Compound; Space group; System; Functional; Remark; Result
S₂SnSr(100) slab; No. 31; 6.2 Å slab; HISS; -; theoretical Eg 0.00 eV
SrPt2CuSi2; P-3m1; Pb substituting for Si, 1 in 8; PBEsol; doubtful: it relaxed to a cell whose proportions differ from the given one's by over 8%; electronic density of states near the Fermi level (within about 0.4 eV) 0.350 states/eV per atom
LaZrTaN3; P21/m; neutral La vacancy, 24-atom cell, from the pure elements; PBEsol; -; energy of formation 4.05 eV
CaGaSiSr; No. 38; Ca-site Ta, 1/7 substitution; HSE06; -; electronic density of states near the Fermi level (within about 0.4 eV) 0.337 states/eV per atom
Ta2NbWIr; Fmm2; -; r2SCAN; -; "electronic density of states near the Fermi level (within about 0.4 eV) 0.577 states/eV per atom; energy of mixing ΔE_mix (reference states: Ta₂W₂Ir and Ta₂Nb₂Ir, both in space group I4/mmm) -28.01 meV per atom"
CuPN2; I-42d; Bi substituting for P, 1 in 8; HSE06; -; "a 4.538 Å; c-axis lattice parameter 7.884 Å; doped-site bond distance d_avg, averaged over the 4 nearest neighbours 2.053 Å; relative variation of the volume per atom 5.670 %"
CdSn3O4; P21/m; neutral O vacancy (site 4 of 4), 32-atom cell, from the pure elements; optB86b-vdW; doubtful: it includes the strain energy of another functional's geometry; energy of formation 3.99 eV
BGa₄P₅(112̄0) slab; No. 160; 5.6 Å slab; LDA; -; ionization energy 5.18 eV
Te₄Ti₅(101) slab; No. 87; 6.9 Å slab; LDA; -; theoretical Eg 0.00 eV
CoCs₂Pd₂S₄; No. 69; neutral Cs monovacancy, 36-atom host supercell; r2SCAN; -; "average outward displacement of the defect's nearest neighbors -0.037 Å; largest atomic shift in the host crystal 0.340 Å"
roterbärite (BiCuPdSe₃); -; (010) slab, 7.9 Å slab; PBEsol; -; ionization energy 5.18 eV
ordered TaW₂.₅Mo₀.₅; No. 55; neutral Ta monovacancy, 32-atom cell, chemical potentials of the pure elements; MACE-MPA-0 (machine-learned potential); -; energy of formation 4.32 eV